Simulation summary

La2Rh4AgAs3 (P-4m2), neutral Ag-on-La antisite, 30-atom cell, from the pure elements | DFT-PBEsol (remark: doubtful: it relaxed to a cell whose proportions differ from the given one's by over 8%) | formation energy E_f 3.0 eV
BaBe2ZnB2O6F2 (No. 147), neutral V_F, 42-atom simulation cell, with respect to the elemental phases | r2SCAN+rVV10 | formation energy E_f 7.0 eV